Computed values

At the HSE06-D3(BJ) on r2SCAN+rVV10 geometries level, one Ne atom on free-standing monolayer 1H-MoS2 with a vacancy of one Mo and three of its S neighbours (cut from the upper face) (in its physisorption well on the way out below) (remark: the defect has reconstructed, with an atom moved to another site) shows a theoretical band gap at Γ for a periodic sheet of 77 atoms of 1.44 eV. At the r2SCAN+rVV10 level, the system of one O atom and a single unsupported 1H-WSe2 sheet without defects (in its as-landed position) shows a theoretical band gap at Γ for a periodic sheet of 81 atoms of 1.64 eV. At the r2SCAN+rVV10 level, a single H2O molecule on freestanding single-layer 1H-MoS2 with a one-ring pore removing three Mo and three S columns (chemisorbed) (remark: one such state, which may not be the lowest) shows a theoretical band gap at Γ for a periodic sheet of 72 atoms of 0.47 eV. According to r2SCAN+rVV10, one Cl atom on free-standing monolayer 1H-WS2 with two S vacancies, one in each face and as close as they can be (at the transition state for passing through) (remark: bonds of the sheet break open) has a theoretical band gap at Γ for a periodic sheet of 79 atoms of 0.76 eV. According to HSE06-D3(BJ) on r2SCAN+rVV10 geometries, one Si atom on free-standing monolayer h-BN with a divacancy (at its deepest site) (remark: bonds of the sheet break open) has a theoretical band gap at Γ for a periodic sheet of 70 atoms of 3.36 eV. At the HSE06-D3(BJ) on r2SCAN+rVV10 geometries level, one Ne atom on free-standing monolayer 1H-MoTe2 with one Te vacancy in the upper face (in its physisorption well on the upper side) shows a theoretical band gap at Γ for a periodic sheet of 62 atoms of 1.37 eV.